First-principles data

| formula | symmetry | theory | avg. Bader charge (Ti) [e] | avg. Bader charge (Zn) [e] | avg. Bader charge (Ga) [e] |
|---|---|---|---|---|---|
| GaZn3Ti2 | Pmm2 | DFT-r2SCAN | 1.17 | -0.54 | -0.72 |